{"formula": "FePaSn", "sg": "F4̄3m", "xc": "DFT (r2SCAN)", "magnetic moment per atom [Bohr magnetons per atom]": 0.33}
{"formula": "GeH₆Li₂O₆", "sg": "P3̄", "xc": "r²SCAN+rVV10", "magnetic moment per atom [Bohr magnetons per atom]": 0.00}
{"formula": "Ba₃ClF₁₂ISr₄", "sg": "P6̄", "xc": "DFT (r2SCAN)", "density ρ [g/cm3]": 5.03, "atomisation energy per atom [eV atom⁻¹]": 5.19}
{"formula": "BiF₆In", "sg": "R3̄", "xc": "r²SCAN+rVV10", "density ρ [g/cm3]": 5.81, "energy above the lowest-energy combination of other phases [meV per atom]": 76, "atomisation energy per atom [eV atom⁻¹]": 3.99}
{"formula": "Ba₂Ni₈O₃₂SiSr₂V₇", "sg": "P1", "xc": "r²SCAN+U", "remark": "the magnetic order is undecided", "magnetic moment per atom [Bohr magnetons per atom]": 0.06}
{"formula": "Ba₁₆O₄₀OsTiW₆", "sg": "Cm", "xc": "DFT (r2SCAN)", "rigidity modulus [GPa]": 44, "Young's modulus [GPa]": 110}
{"formula": "La₄NaPd₁₅", "sg": "R3m", "case": "H interstitial (Hᵢ)", "xc": "DFT (r2SCAN)", "binding energy of an extra hydrogen atom to the host lattice [eV]": 0.27, "relaxation volume of one H interstitial [Å^3]": 3.3, "change in total cell magnetisation on addition of one hydrogen atom [μ_B]": 0.00}
{"formula": "Ba4PdPt3Si4", "sg": "P-6m2", "xc": "DFT (r2SCAN)", "rigidity modulus [GPa]": 17, "Young's modulus [GPa]": 47}
{"formula": "Bi₄O₈TeY₂", "sg": "P4/mmm", "xc": "r²SCAN+rVV10", "mean atomic volume [Å³ per atom]": 19.1}
{"formula": "IrZr₂", "sg": "I4/mcm", "xc": "DFT (r2SCAN)", "bulk modulus B_0 [GPa]": 140}
{"formula": "CuO₄Re", "sg": "Cmcm", "xc": "r²SCAN+U", "rigidity modulus [GPa]": 15, "Young's modulus [GPa]": 39}
{"formula": "BaSi₂ThZn₂", "sg": "P3̄m1", "xc": "DFT (r2SCAN)", "bulk modulus B_0 [GPa]": 72}
{"formula": "YZn", "sg": "Cmcm", "xc": "DFT (r2SCAN)", "bulk modulus B_0 [GPa]": 62, "measured": "YZn (Pm-3m): bulk modulus 62 GPa"}
{"formula": "B₃BeLaO₇", "sg": "Pc", "case": "(101̄) surface", "xc": "DFT (r2SCAN)", "remark": "may be polar", "γ_surf [J/m²]": 1.45}
{"formula": "Co₅Ga₆Mn", "sg": "Immm", "case": "(112) surface", "xc": "DFT (r2SCAN)", "γ_surf [J/m²]": 1.62}
{"formula": "Ni7Cu4Si", "sg": "Pmmm", "xc": "DFT (r2SCAN)", "E_form [eV atom⁻¹]": -0.11}
{"formula": "C₄NTi₅", "sg": "I4/m", "xc": "DFT (r2SCAN)", "magnetic moment per atom [Bohr magnetons per atom]": 0.00}
{"formula": "NaRu₂Si₂Sr₂", "sg": "I4/mmm", "xc": "DFT (r2SCAN)", "mean atomic volume [Å³ per atom]": 26.0}
{"formula": "Ba₃MgO₈Si₂", "sg": "P3̄m1", "xc": "DD-RSH-CAM with spin-orbit coupling", "computed DD-RSH-CAM minimum direct gap minus fundamental gap [eV]": 0.18}
{"formula": "LiO₂Ta", "sg": "P6₃/mmc", "xc": "r²SCAN+rVV10", "rigidity modulus [GPa]": 124, "Young's modulus [GPa]": 303}
{"formula": "CMgN₂Ti₂", "sg": "P3̄m1", "case": "dilute Cu dopant", "xc": "DFT (r2SCAN)", "copper heat of solution [eV]": 2.75, "dissolution energy of copper at saturation [eV]": 2.86, "lattice volume change per dissolved copper atom [Å^3]": 9.5, "ΔH_sol(saturation) − ΔH_sol(elemental reference) [eV]": 0.11}
{"formula": "CuPd₅Sn₂", "sg": "Pbam", "xc": "DFT-PBEsol", "magnetic moment per atom [Bohr magnetons per atom]": 0.00}
{"formula": "CsMoO₇Tc", "sg": "Pma2", "xc": "r²SCAN+U+rVV10", "computed band gap [eV]": 3.28}
{"formula": "Al₂GeV", "sg": "I4/mmm", "xc": "DFT (r2SCAN)", "largest local moment [μ_B]": 1.36, "magnetisation μ_0M [T]": 0.00, "magnitude of the spin polarization at the Fermi level [%]": 0.00, "ferromagnetic stabilization energy relative to the lowest competing magnetic order [meV per magnetic atom]": -58}
{"formula": "Ni₂O₇V₂", "sg": "P2₁/c", "xc": "r²SCAN+U", "remark": "the magnetic order is undecided", "magnetic moment per atom [Bohr magnetons per atom]": 0.00}
{"formula": "CGe₃Nb₃V₂", "sg": "P6₃/mcm", "xc": "r²SCAN+rVV10", "density ρ [g/cm3]": 7.96, "energy above the lowest-energy combination of other phases [meV per atom]": -33, "atomisation energy per atom [eV atom⁻¹]": 6.19, "density of states at the Fermi energy [per eV per atom]": 0.53}
{"formula": "CoCuO₆V", "sg": "P2₁", "xc": "DFT (r2SCAN)", "largest local moment [μ_B]": 0.88, "magnetisation μ_0M [T]": 0.00, "ferromagnetic stabilization energy relative to the lowest competing magnetic order [meV per magnetic atom]": -13}
{"formula": "Al₃As₅CdPb", "sg": "P1", "case": "(001) surface", "xc": "DFT (r2SCAN)", "γ_surf [J/m²]": 0.73}
{"formula": "MgTiN2", "sg": "R-3m", "xc": "DD-r²SCANH", "minimum direct energy gap less the fundamental gap with the dielectric-dependent hybrid DD-r²SCANH [eV]": 1.15}
{"formula": "Br₂₃Ca₄CdGdTh₃", "sg": "Pm", "xc": "r²SCAN+rVV10", "mean atomic volume [Å³ per atom]": 28.9}
{"formula": "Ba₂F₅LaN₂O₂Si₂", "sg": "I4̄", "xc": "DFT (r2SCAN)", "mean atomic volume [Å³ per atom]": 14.8}
{"formula": "O₇Pt₂Sc₂", "sg": "C2/c", "case": "(100) surface", "xc": "DFT (r2SCAN)", "ionization energy [eV]": 5.47}